Q: What does PET-MAD-S 1.6 (machine-learned potential) give for CuAlGaS3Br [Cm] (+3% shear strain between [001] and [010])?
A: The E_strain is 1.565 meV/atom and the shear stress is 0.786 GPa.

Q: What does SOGGA give for MgBe2ZnS4 [P-42m] ((001)-plane biaxial strain: +2%, cell clamped out of plane)?
A: The E_strain is 6.878 meV/atom and the avg. in-plane stress (+ = tension) is 3.217 GPa.

Q: What does r²SCAN give for Mg5Se2Te3 [I-4m2] (-1.6% uniaxial strain along [001])?
A: The E_strain is 0.505 meV/atom and the uniaxial stress (tension positive) is -0.320 GPa.

Q: What does MACE-MPA-0 (machine-learned potential) give for B2 MnPd ([110], [001] shear strain component = +1.8%) (remark: not the ground state)?
A: The E_strain is 1.369 meV/atom and the shear stress is 1.605 GPa.

Task: estimate the AM05 result for Ge3Si7 [R3m] (-0.75% biaxial strain in the (0001) plane).
Answer: E_strain 1.536 meV/atom and avg. in-plane stress (+ = tension) -1.565 GPa

Q: What does r²SCAN give for LiZrRhSn [F-43m] (-2.25% biaxial strain in the (001) plane, other dimensions held)?
A: The E_strain is 18.53 meV/atom and the avg. in-plane stress (+ = tension) is -7.794 GPa.

Q: What does r²SCAN give for Ga2S2Te [I41md] (under uniaxial strain of +1.5% in the [100] direction)?
A: The E_strain is 1.104 meV/atom and the uniaxial stress (tension positive) is 0.904 GPa.

Task: estimate the PET-OMAD-S (machine-learned potential) result for L12 Pd3Sn [Pm-3m] ((111) in-plane biaxial strain of -0.75%).
Answer: E_strain 1.629 meV/atom and avg. in-plane stress (+ = tension) -2.240 GPa

Task: estimate the rVV10 result for 1T-SnSe2 (+2.25% strain along [1-100], no Poisson relaxation).
Answer: E_strain 3.772 meV/atom and uniaxial stress (tension positive) 1.939 GPa

Q: What does PET-OMat-S (machine-learned potential) give for Ag3TaSSe3 [R3m] ((0001) in-plane biaxial strain of -2.25%)?
A: The E_strain is 2.946 meV/atom and the avg. in-plane stress (+ = tension) is -0.693 GPa.

Q: What does LDA give for HfSn3SSe7 [P3m1] ((0001) in-plane biaxial strain of +2.4%)?
A: The E_strain is 10.25 meV/atom and the avg. in-plane stress (+ = tension) is 2.822 GPa.

Task: estimate the WC result for ScGaN2 [R-3m] (-2% uniaxial strain along [0001]).
Answer: E_strain 4.997 meV/atom and uniaxial stress (tension positive) -7.629 GPa

Task: estimate the BEEF-vdW result for Ga5N2As2Sb [R3m] ((0001) in-plane biaxial strain of +2%).
Answer: E_strain 6.320 meV/atom and avg. in-plane stress (+ = tension) 2.471 GPa

Task: estimate the r2SCAN+SOC result for Ag2TlBiCl6 [R3] (+1% biaxial strain in the (0001) plane).
Answer: E_strain 0.452 meV/atom and avg. in-plane stress (+ = tension) 0.261 GPa

Q: What does LAK give for GaNbO4 [F-43m] (under uniaxial strain of -0.75% in the [110] direction)?
A: The E_strain is 0.373 meV/atom and the uniaxial stress (tension positive) is -0.463 GPa.

Q: What does PET-OMat-S (machine-learned potential) give for Pb2GeSn [P3m1] ((0001) in-plane biaxial strain of -1.6%)?
A: The E_strain is 3.804 meV/atom and the avg. in-plane stress (+ = tension) is -1.042 GPa.

Q: What does AM05 give for zinc blende SiGe ((110) in-plane biaxial strain of +1%)?
A: The E_strain is 2.441 meV/atom and the avg. in-plane stress (+ = tension) is 1.735 GPa.

Q: What does non-SCC DFTB (tight binding) give for wurtzite BN ((11-20) in-plane biaxial strain of -1%)?
A: The E_strain is 2.981 meV/atom and the avg. in-plane stress (+ = tension) is -7.706 GPa.

Q: What does r2SCAN+D4 give for AgAlSiS4 [I-4] ((001) in-plane biaxial strain of -0.5%)?
A: The E_strain is 0.123 meV/atom and the avg. in-plane stress (+ = tension) is -0.182 GPa.

Task: estimate the r²SCAN result for BaAg2SiSe4 [I-42m] (+0.5% biaxial strain in the (001) plane).
Answer: E_strain 0.329 meV/atom and avg. in-plane stress (+ = tension) 0.402 GPa

Task: estimate the WC result for 2H-YCuO2 ((10-10) in-plane biaxial strain of -1.6%).
Answer: E_strain 6.364 meV/atom and avg. in-plane stress (+ = tension) -4.288 GPa

Q: What does HISS give for ZrRu2Sn [Fm-3m] (-1% biaxial strain in the (001) plane)?
A: The E_strain is 4.725 meV/atom and the avg. in-plane stress (+ = tension) is -4.725 GPa.

Q: What does MACE-MPA-0 (machine-learned potential) give for Mo2IrRh [P4/mmm] ((001)-plane biaxial strain: +2.4%, cell clamped out of plane)?
A: The E_strain is 35.02 meV/atom and the avg. in-plane stress (+ = tension) is 14.79 GPa.

Task: estimate the PBEsol result for MgCN2 [R-3m] ((0001) in-plane biaxial strain of +0.75%).
Answer: E_strain 0.523 meV/atom and avg. in-plane stress (+ = tension) 1.257 GPa